Compound  Space group  System  Functional  Remark  Result  lab value
hexagonal SnMn$_{3}$  P6$_{3}$/mmc  -  DFT-LDA  -  magnetic moment 2.58 μB per atom  -
Ni$_{2}$CoRu  Imm2  +0.75% [001] uniaxial strain  GGA-PBEsol  -  volume 11.3 Å^3/atom  -
Sc$_{4}$AsS$_{4}$  C2/m  -  TPSS  -  calculated band gap 0.00 eV  -
Ga7AlS8  P3m1  -  rVV10  -  volume 22.4 Å^3/atom  -
Rh5Fe  P4/mmm  -  r2SCAN-L  not the ground state  magnetic moment 0.46 μB per atom  -
aluminium tetraoxycarbide (Al$_{4}$CO$_{4}$)  Cmc2$_{1}$  +2% equibiaxial strain in (001)  GW (G0W0 from PBEsol)  -  calculated minimum direct band gap 5.656 eV  -
bcc argon  -  -  HSE06+D3  -  calculated band gap 10.16 eV  Ar (solid, Fm-3m): band gap = 13.85 eV (exciton series limit, solidified gas, electron energy loss)
GeSi$_{8}$C$_{3}$  P3m1  -  r²SCAN  -  electronic density of states near the Fermi level (within about 0.4 eV) 0.157 states/eV per atom  -
ReVMo$_{2}$S$_{8}$  Imm2  -  r2SCAN+D3(BJ)  -  volume 17.5 Å^3/atom  -
ordered Cd$_{0.625}$Hg$_{0.375}$S  P3m1  P3m1 atomic arrangement with 12% mixed pairs  HSE  -  calculated band gap 0.94 eV  -
Ga$_{3}$Ir$_{2}$Mg$_{2}$  C2/m  -  PET-OMat-S (machine-learned potential)  -  lowest ω$_{opt}$(Γ) (< 0 if imaginary) 81.37 1/cm  -
calcia (CaO)  -  under biaxial strain of -3.6% in the (110) plane, other dimensions fixed  rVV10  -  calculated band gap 3.47 eV  unstrained CaO (rocksalt, Fm-3m): band gap = 6.9 eV
Ni$_{5}$CoFe$_{4}$Mn$_{2}$  Pmm2  -  PET-OMat-S (machine-learned potential)  -  volume 11.1 Å^3/atom  -
Al4P3Bi  I-42m  -  r²SCAN  -  incompressibility 76 GPa  -
TaW2Ga  Ama2  on the lattice of TaW2Sn  GGA-PBEsol  -  electronic density of states near the Fermi level (within about 0.2 eV) 0.455 states/eV per atom  -
ordered In$_{0.5}$Ga$_{0.5}$As  P3m1  +0.8% equibiaxial strain in (10-10)  r²SCAN  -  strain energy per atom 1.311 meV/atom; average in-plane stress (tensile positive) 1.002 GPa  -